Computed values

Task: estimate the r2SCAN+U+rVV10 result for MnAl2Br2Cl6 (space group C2/m).
Answer: modulus of rigidity (G) 4.8 GPa, tensile modulus 12.6 GPa, Poisson ratio (ν) 0.30, mass per unit volume 2.63 g/cm³, bulk modulus under hydrostatic loading 9.4 GPa and A^U 3.7

Q: What does DFT-r2SCAN give for SrCaNi₂As₂ (space group P3̄m1, trigonal)?
A: The modulus of rigidity (G) is 40.7 GPa, the tensile modulus is 104 GPa, the Poisson ratio (ν) is 0.28, the mass per unit volume is 5.36 g/cm³, the bulk modulus under hydrostatic loading is 75.0 GPa and the A^U is 0.22.

Q: What does DFT-r2SCAN give for BaMg3Rh (space group Pm-3m)?
A: The modulus of rigidity (G) is 18.9 GPa, the tensile modulus is 49.4 GPa, the Poisson ratio (ν) is 0.31, the mass per unit volume is 3.85 g/cm³, the bulk modulus under hydrostatic loading is 43.3 GPa and the A^U is 1.4.

Q: What does r2SCAN+rVV10 give for (N₂H₆)(BF₄)₂ (space group P1̄, triclinic)?
A: The modulus of rigidity (G) is 14.2 GPa, the tensile modulus is 37.4 GPa, the Poisson ratio (ν) is 0.32, the mass per unit volume is 2.27 g/cm³, the bulk modulus under hydrostatic loading is 31.6 GPa and the A^U is 2.5.

Task: estimate the r2SCAN+rVV10 result for RbTbZnTe₃ (space group Cmcm, orthorhombic).
Answer: modulus of rigidity (G) 13.2 GPa, tensile modulus 33.3 GPa, Poisson ratio (ν) 0.26, mass per unit volume 5.66 g/cm³, bulk modulus under hydrostatic loading 21.8 GPa and A^U 3.3

Task: estimate the DFT-r2SCAN result for Pt₆ZnSn (space group P4/mmm, tetragonal).
Answer: modulus of rigidity (G) 73.7 GPa, tensile modulus 199 GPa, Poisson ratio (ν) 0.35, mass per unit volume 18.1 g/cm³, bulk modulus under hydrostatic loading 228 GPa and A^U 0.26

Task: estimate the DFT-r2SCAN result for MgZr₂Co₃ (space group P4/mmm, tetragonal).
Answer: modulus of rigidity (G) 64.6 GPa, tensile modulus 161 GPa, Poisson ratio (ν) 0.24, mass per unit volume 6.68 g/cm³, bulk modulus under hydrostatic loading 104 GPa and A^U 0.06

Q: What does DFT-r2SCAN give for ZnRh₂O₄ (space group Fd3̄m, cubic)?
A: The modulus of rigidity (G) is 62.9 GPa, the tensile modulus is 171 GPa, the Poisson ratio (ν) is 0.36, the mass per unit volume is 7.20 g/cm³, the bulk modulus under hydrostatic loading is 201 GPa and the A^U is 0.05.

Task: estimate the r2SCAN+U result for Ce2Zr2O7 (space group Fd-3m).
Answer: modulus of rigidity (G) 81.1 GPa, tensile modulus 210 GPa, Poisson ratio (ν) 0.29, mass per unit volume 6.14 g/cm³, bulk modulus under hydrostatic loading 170 GPa and A^U 0.01
Experiment gives it a density of 6.18 g/cm³ (pyrochlore).

Q: What does DFT-r2SCAN give for Ba₇Ga₁₀ (space group R3̄m, rhombohedral)?
A: The modulus of rigidity (G) is 24.3 GPa, the tensile modulus is 58.7 GPa, the Poisson ratio (ν) is 0.21, the mass per unit volume is 5.58 g/cm³, the bulk modulus under hydrostatic loading is 33.3 GPa and the A^U is 0.09.

Task: estimate the DFT-r2SCAN result for La2InGa2 (space group Cmmm).
Answer: modulus of rigidity (G) 36.8 GPa, tensile modulus 90.2 GPa, Poisson ratio (ν) 0.23, mass per unit volume 6.66 g/cm³, bulk modulus under hydrostatic loading 53.5 GPa and A^U 0.63

Q: What does DFT-r2SCAN give for B-Ta2O5 (space group C2/c)?
A: The modulus of rigidity (G) is 77.7 GPa, the tensile modulus is 197 GPa, the Poisson ratio (ν) is 0.26, the mass per unit volume is 8.75 g/cm³, the bulk modulus under hydrostatic loading is 129 GPa and the A^U is 1.0.
In the lab, Ta2O5 (phase not stated) shows a shear modulus of 58 GPa (effective C44 of textured sputtered film, surface acoustic waves), a Young's modulus of 119 GPa (film, e-beam deposited on Co-Cr substrate), a Poisson's ratio of 0.23 (deposited film) and a density of 7.93 g/cm³ (298 K).